Calculated properties

B1 ZrN
functional: r²SCAN, for its lowest face
surface energy: 1.59 J/m^2
work function: 2.10 eV
experiment: work function = 3.9 eV

Ra3MgAu5 (Pmmn)
functional: r²SCAN, for its lowest face
surface energy: 0.29 J/m^2
work function: 1.97 eV